With HSE06, we obtain for neutral Zn_Te (next to 4 Zn) in trigonal HgZn3STe3 (No. 156) (cell size N_atoms = 32) a calculated highest occupied to lowest unoccupied eigenvalue gap of 0.000 eV.

With r2SCAN+rVV10, we obtain for Au_Pt (site 4 of 4) in tetragonal VPt9Pd2 (No. 123) (sublattice concentration 1/36) an electronic DOS in a window of about ±0.4 eV centered on the Fermi energy of 1.195 states/eV per atom, a spin polarization around the Fermi energy of 15.46 % and a largest single-site spin moment (m_max) of 1.479 μ_B.

Calculations on monoclinic Lu4Te3O4 (No. 12) with PBEsol yield a formation energy of -2.57 eV per atom.

Calculations on tetragonal CaMgAgInSe4 (No. 82) with PET-MAD-S 1.6 (machine-learned potential) yield a formation energy of -1.12 eV per atom.

Calculations on Lu_Y in orthorhombic YPtSi (No. 62) (sublattice concentration 1/8) with HISS+SOC yield an electronic DOS in a window of about ±0.4 eV centered on the Fermi energy of 0.287 states/eV per atom.

With vdW-DF2, we obtain for CaMgB8 (Pmn21) a MgB4–CaB4 mixing energy (Pnma endmembers as reference) of 25.66 meV per atom.

With HSE06, we obtain for CdZn2S3 (R3m) an a-axis lattice constant of 3.934 Å, a c of 29.19 Å, a mass density of 4.321 g cm⁻³, a mean NN distance of 2.377 Å and a separation of the closest pair of atoms of 2.341 Å.

Calculations on neutral V_K in monoclinic KAlS2 (No. 15) (cell size N_atoms = 32) with r²SCAN yield a mean outward relaxation of the nearest neighbours around the defect of 0.108 Å and a largest displacement magnitude among host-lattice atoms of 0.385 Å.

With M06-SX, we obtain for S_O (site 2 of 2) in orthorhombic CrO2 (No. 62) (6.25% S doping) a net spin magnetisation per cell of 16 μ_B and a largest single-site spin moment (m_max) of 2.658 μ_B.

With r²SCAN, we obtain for Zr_Al in γ-TiAl (No. 123) (sublattice concentration 1/16) an electronic DOS in a window of about ±0.4 eV centered on the Fermi energy of 0.845 states/eV per atom.

With r2SCAN+rVV10, we obtain for MgMn2Cl6 (C2/m) (remark: not the ground state; doubtful) a direction-averaged hole mass m_h (harmonic mean) of 2.700 mₑ.

Calculations on V15W (Cmmm) with HISS yield an electronic DOS in a window of about ±0.4 eV centered on the Fermi energy of 1.167 states/eV per atom.

With PBEsol0, we obtain for orthorhombic SrCaGeO4 (No. 63) a calculated E_g of 5.46 eV.

With HSE06, we obtain for a (010) film of Nb5Ni (about 13 Å thick ({110} on the underlying cubic axes)) a calculated E_g of 0.00 eV.

With SevenNet-l3i5 (machine-learned potential), we obtain for cubic SrSiS3 (No. 221) an average volume per atom of 20.8 A^3/atom.

With PBEsol, we obtain for Cu_Fe (next to 8 Fe) in D03 Fe3Al (sublattice concentration 1/24) an electronic DOS in a window of about ±0.4 eV centered on the Fermi energy of 0.966 states/eV per atom, a spin polarization around the Fermi energy of -25.77 %, a net spin magnetisation per cell of 44.12 μ_B and a largest single-site spin moment (m_max) of 2.386 μ_B.

Calculations on tetragonal MgLa2YO (No. 123) with r²SCAN yield an a-axis lattice constant of 5.209 Å and a c of 4.706 Å.

Calculations on triclinic Pd2Cu13 (No. 2) with r²SCAN yield an a-axis lattice constant of 5.720 Å, a cell length b of 5.769 Å and a c of 6.292 Å.

Calculations on Co_Al (4-fold site) in monoclinic Mg2InAl3O8 (No. 12) (sublattice concentration 1/6) with PBEsol yield a net spin magnetisation per cell of 4.001 μ_B and a largest single-site spin moment (m_max) of 2.848 μ_B.

Calculations on CsPSSe2 (Immm) with r²SCAN (remark: doubtful) yield a CBM effective mass of 0.91 mₑ.

Calculations on tetragonal Nb2MnPd (No. 123) with PBEsol yield a lowest q = 0 optical phonon frequency ν_opt (minus sign if imaginary) of 96.14 cm^-1.

With mBJ, we obtain for N substituting for O in HfGeO4 (C2/c) (1 in 16) a net spin magnetisation per cell of 1 μ_B and a largest single-site spin moment (m_max) of 0.605 μ_B.

With HSEsol+SOC, we obtain for a (1 0 0)-oriented orthorhombic PbO2 surface (No. 62) (12.2 Å thick film) a calculated lowest direct bandgap of 0.940 eV.

With r2SCAN+D3(BJ), we obtain for a 2D form of hexagonal VSe2 (No. 187) (3 ML) a cleaving energy of 0.46 J/m².